Computed values

With r²SCAN+rVV10, we obtain for one B atom on isolated single-layer h-BN with a tetravacancy of one N and its three neighbours, functionalized with 6 H atoms, one on each rim atom (remark: not checked against measurements) a further energy gain over its best ordinary site (at a site where it displaces an atom of the sheet, at coarser settings) of 2.14 eV.